Formula & Symmetry & Method & Result \\
\hline
Ba$_2$VCl$_6$ & P2$_1$/c, no. 14 & r2SCAN+U+rVV10 & m$_e$* (DOS) 12 m_0; effective density of states at the conduction band edge at 300 K 1e+21 per cm³; gap to the next-higher conduction band in the same spin channel 0.09 eV; density of states effective mass of holes 27 m_0; effective density of states in the valence band at 300 K 3.4e+21 per cm³; valence-band separation E$_{v1}$ − E$_{v2}$ within the VBM spin channel 0.01 eV \\
Fr$_2$TlMo$_3$F$_{12}$ & R$\bar{3}$m, no. 166 & r2SCAN+U & effective mass of conduction electrons within the a–b plane 0.98 m_0; electron effective mass m$_e$* along the c direction 8.4 m_0 \\
YRhCu & Cmcm, no. 63 & DFT-r2SCAN & ε″ (interband, 3 eV) 15; ε″ (interband, 5 eV) 6.2 \\
Pt2InAl & P63/mmc & DFT-r2SCAN & N_5d(E$_F$) of Pt in states/(eV·Pt atom) 0.17; N_5s(E$_F$) of In in states/(eV·In atom) 0.042; N_5p(E$_F$) of In in states/(eV·In atom) 0.24; N_3p(E$_F$) of Al in states/(eV·Al atom) 0.22 \\
LaYGa$_6$ & P$\bar{6}$m2, no. 187 & DFT-r2SCAN & plasma frequency 4.03 eV; root-mean-square Fermi velocity 6.83 ×10⁵ m/s; resistivity–mean free path product (ρλ) 22.1 ×10⁻¹⁶ Ω m²; minimum plasma energy ħω_p 3.07 eV; maximum plasma frequency 5.47 eV; ρ$_{0λ}$ along the best axis 12.4 ×10⁻¹⁶ Ω m² \\
Li$_3$GaH$_6$ & P2$_1$/c, no. 14 & r2SCAN shifted to the HSE06 gap & refractive index n$_b$ at 589 nm 2.07; real part of the refractive index for E ∥ a at 589 nm 2.09; refractive index along c* at a wavelength of 589 nm 2.12 \\
La$_4$O$_4$Se$_3$ & Amm2, no. 38 & DFT-r2SCAN & band gap pressure coefficient -16.1 meV/GPa; computed bandgap volume deformation potential α$_V$ 1.29 eV; bulk modulus of elasticity 80.3 GPa \\
NbRhIrCu & F$\bar{4}$3m, no. 216 & DFT-r2SCAN & Bader partial charge averaged over Nb sites 1.55 e; Bader partial charge averaged over Rh sites -0.59 e; Bader partial charge averaged over Ir sites -1.08 e; Bader partial charge averaged over Cu sites 0.11 e \\